DFT results

| crystal | space group | case | method | result | experimental value |
|---|---|---|---|---|---|
| YZrRu₂Cu₂ | P3m1 | - | DFT (PBEsol) | density of states within about 0.4 eV of the Fermi level 0.884 states/eV per atom | - |
| Mo₂Ta₂CN₃ | P3m1 | - | DFT (PBEsol) | density of states within about 0.4 eV of the Fermi level 0.315 states/eV per atom | - |
| Pt₂Si₃ | P6₃/mmc | zinc substitutional on platinum (ZnPt), 1 out of 12 | DFT (PBE) | density of states within about 0.4 eV of the Fermi level 0.302 states/eV per atom | - |
| TaWS4 | P-6m2 | - | r2SCAN meta-GGA | density of states within about 0.4 eV of the Fermi level 0.334 states/eV per atom | - |
| tetrataenite (NiFe) | - | - | r2SCAN meta-GGA | density of states within about 0.4 eV of the Fermi level 0.565 states/eV per atom; spin polarisation near the Fermi level -52.74 %; largest spin moment on one atom 2.882 μB | Fe0.5Ni0.5 (alloy, Fm-3m): ordered moment 2.54 μB (single crystal, for Fe, 300 K, disordered, neutron scattering) |
| Nb₂W₃ | Fmmm | - | r2SCAN+D3(BJ)-ATM | density of states within about 0.4 eV of the Fermi level 0.523 states/eV per atom | - |
| TaW₂MoN₄ | P3m1 | neutral molybdenum on the tungsten site (MoW) (site 1 of 2), 32 atoms per supercell | r2SCAN+SOC | density of states within about 0.4 eV of the Fermi level 0.337 states/eV per atom | - |
| Fe₃Ni₄ | R-3m | gallium substitutional on iron (GaFe) (site 2 of 2), with 16.7% gallium | DFT (PBEsol) | density of states within about 0.4 eV of the Fermi level 1.054 states/eV per atom; spin polarisation near the Fermi level -37.77 %; net spin moment of the cell 16.58 μB; largest spin moment on one atom 2.451 μB | - |